Simulation summary

Q: What does r2SCAN with a full core hole give for an O atom (neighbours Ga at 1.83 Å (which has 4 O), Ga at 1.88 Å (5 O), Ga at 1.95 Å (5 O)) in amorphous In-Ga-Zn oxide (In:Ga:Zn = 1:4:1) (defect-free, quenched sample 4, 1 eV broadening, energy scale calibrated to ZnO's measured peak) (remark: not checked against measurements; a learned potential made the glass)?
A: The O K-edge XAS peak cross-section (1st of 2 peaks) is 0.90 Mb and the O K-edge absorption cross section at the 2nd of 2 peaks is 0.84 Mb.

Q: What does r2SCAN ΔSCF give for a Ga atom (neighbours O at 1.85, 1.86 and 1.94 Å; H at 1.49 Å; nearest metal Ga at 2.91 Å; 1.49 Å from the defect) at interstitial H (charge -1; as H on metal; nearest metals Ga at 1.5 Å, Ga at 2.5 Å, Ga at 2.8 Å, Ga at 3.2 Å and Ga at 3.4 Å) in amorphous Ga2O3 (remark: not checked against measurements; a learned potential made the glass; usually not the lowest form at this charge; without the cell's charged background, about 0.2 eV higher per unit of positive charge)?
A: The Ga 2p chemical shift in binding energy, referenced to the average of all Ga sites in the defect-free film is -0.45 eV.

Task: estimate the r²SCAN result for Sb migration by the vacancy mechanism in TiN (Fm-3m) (on N's site, paired with a vacancy of N) (remark: not checked against measurements).
Answer: solute–vacancy binding energy (positive = attractive) 0.30 eV

Task: estimate the RPBE//rev-vdW-DF2 result for Si3H8 adsorbed on Si-terminated CoSi2(111) precovered with 2.7 Me-amd per nm² (1.49 nm² cell, Me-amd: N,N'-dimethylacetamidinate) (remark: the same calculation in rev-vdW-DF2 missed its lab check on clean surfaces; the layer has a lower arrangement that the search missed).
Answer: adsorption energy E_ads (negative = bound) 0.47 eV

Q: What does LAK on r2SCAN geometries give for rutile GeO₂ (P42/mnm) doped with W on 2.08% of the Ge sites (7.5×10²⁰ cm⁻³) (periodic array of neutral dopants, at the undoped r2SCAN lattice, site symmetry mmm, no spin-orbit coupling) (remark: not checked against measurements)?
A: The computed Eg (undoped host) is 2.869 eV.

Q: What does HSE give for a two-Si-backed N dangling-bond trap near the Si₃N₄-on-Si(001) interface (0.6 Å into the Si from interface 1) (remark: one site in one model; shallow levels aren't counted)?
A: The q(EF = E_VBM), Si is 0.00 e and the charge state of lowest formation energy at the Si conduction band minimum is -1 e.

Q: What does ωB97M-V//ωB97X-D3(BJ) give for the gas-phase reaction Hf(CH3)2Cp2 + Si(NH2)4 → Hf(CH3)2(NH2)Cp + Si(NH2)3(cyclo[CHCHCHCHCH]) (second reactant: a molecular model of an amino group; surface modeled: silicon nitride) (remark: not checked against measurements)?
A: The ΔH of reaction at 298 K is 140.6 kJ/mol, the ΔGr at 1 bar and 100 °C is 115.1 kJ/mol, the ΔGr at 1 bar and 200 °C is 108.8 kJ/mol, the ΔGr at 1 bar and 300 °C is 102.4 kJ/mol and the ΔGr at 1 bar and 400 °C is 96.0 kJ/mol.

Q: What does HSE give for As on Ge's site next to F on O's site in rutile GeO2 (P42/mnm) (charge +1, spin 1/2, about Cs symmetry, nucleus: O with 3 Ge at 1.87 to 1.91 Å, 4.33 Å from the atom with the most spin, mean of 2 alike) (remark: this charge is never the stable one)?
A: The p-projected spin magnetization within the atom's PAW sphere is 0.008 electrons.

Task: estimate the LAK ΔSCF on r2SCAN geometries result for a Ga atom (with a share of the trapped electrons; neighbours O at 1.85, 1.93 and 1.96 Å; nearest metal Ga at 2.58 Å; 1.58 Å from the defect) at an O vacancy holding one H (charge -1; as H on metal; the missing O was bonded to 2 Ga and 1 Zn; nearest metals Ga at 1.4 Å, Ga at 1.6 Å, Zn at 1.7 Å, Zn at 3.2 Å and Zn at 3.3 Å) in amorphous Ga-Zn oxide (Ga:Zn = 1:5) (remark: not checked against measurements; a learned potential made the glass; it may ionize in a larger cell; metals trap two of the electrons, and in HSE06 such forms are almost never as stable as charge +1; without the cell's charged background, about 0.2 eV higher per unit of positive charge).
Answer: Ga 2p chemical shift in binding energy, referenced to the average of all Ga sites in the defect-free film -0.60 eV

Task: estimate the PBEsol on HSE06 geometries result for Al on Si's site next to interstitial F in 4H-SiC (P63mc) (4H polytype, charge -1, spin 1/2, on the hexagonal site of Si, about C1 symmetry, nucleus: F with 1 Al at 1.77 Å and 1 Si at 1.83 Å, part of the defect, 2.21 Å from the atom with the most spin) (remark: this charge is never the stable one).
Answer: N↑ − N↓ in the atom's Voronoi cell 0.063 electrons

Task: estimate the r²SCAN result for a Ga atom (bonded to 4 O; 3.25 Å from the defect) at interstitial H (charge -1; as a hydroxyl; nearest metals Ga at 2.5 Å, Ga at 2.5 Å, Ga at 2.5 Å, Zn at 2.6 Å and Ga at 3.2 Å) in amorphous Ga-Zn oxide (Ga:Zn = 5:1) (remark: not checked against measurements; a learned potential made the glass; metals trap two of the electrons; without the cell's charged background, about 0.2 eV higher per unit of positive charge; with the core hole its sign may differ).
Answer: Ga 1s XPS binding energy shift (initial-state approximation) referenced to the mean of all Ga sites in the defect-free film -0.26 eV and initial-state Ga 1s core-level binding energy shift relative to the same atom in the defect-free structure -0.05 eV

Task: estimate the binary-encounter-Bethe (BEB) theory on G0W0 levels//ωB97X-D3(BJ) result for gaseous Co(acac)3 (name: tris(acetylacetonato)cobalt) (remark: not checked against measurements).
Answer: total electron-impact ionization cross section Q_ion(10 eV) 0.960 Å², total electron-impact ionization cross section Q_ion(12 eV) 2.90 Å², total electron-impact ionization cross section Q_ion(15 eV) 7.34 Å², total electron-impact ionization cross section Q_ion(20 eV) 18.0 Å², total electron-impact ionization cross section Q_ion(30 eV) 34.0 Å² and total electron-impact ionization cross section Q_ion(50 eV) 48.4 Å²

Q: What does rev-vdW-DF2 give for SiHI₂ adsorbed on the CH₂CHCH₂-precovered Si-terminated NiSi₂(111) surface (5.2 CH₂CHCH₂/nm²) (1.15 nm² cell) (remark: this method missed its lab check on clean surfaces; the layer rearranges into a higher form than its reference, and a lower one may exist; the layer has a lower arrangement that the search missed; the search may have missed a lower arrangement of the layer)?
A: The formation energy relative to HI(g), SiH₄(g) and H₂(g) is -1.12 eV and the ΔΔE_ads vs. clean surface (positive = weaker binding) is 1.35 eV.

Task: estimate the RPBE on r2SCAN+rVV10 geometries result for one Mn atom on free-standing monolayer h-BN with a single B vacancy, at 6% biaxial tension (remark: the same calculation in r2SCAN+rVV10 missed its lab check).
Answer: lowest-energy-site energy with respect to an adatom on the pristine monolayer -8.05 eV and energy of the penetration transition state referenced to the adatom on the pristine sheet -8.02 eV

Task: estimate the r²SCAN result for a Zn atom (bonded to 5 O; 3.35 Å from the defect) at an O vacancy with one H 2.2 Å away (charge -1; as H on metal; the missing O was bonded to 2 In and 1 Ga; the metals nearest to the vacant site are In at 1.4 Å, In at 1.9 Å, Ga at 2.9 Å, Zn at 3.0 Å and Ga at 3.1 Å) in low-density amorphous InGaZnO₄ (5.53 g/cm³) (remark: such values missed their lab check; a learned potential made the glass; it may ionize in a larger cell; metals trap two of the electrons, and in HSE06 such forms are almost never as stable as charge +1).
Answer: ⁶⁷Zn quadrupole coupling C_Q (eQV_zz/h) -14.9 MHz and asymmetry parameter η of the electric field gradient tensor 0.36

Task: estimate the r²SCAN result for cleavage through a sheet of In on Ir sites in the (111) plane of Ir (Fm-3m) (3.91 In per nm² or 1 per 4 primitive cells of the plane, neutral cell, cut between atomic planes 2.22 Å apart).
Answer: rigid separation energy in the large-separation limit 4.567 J m-2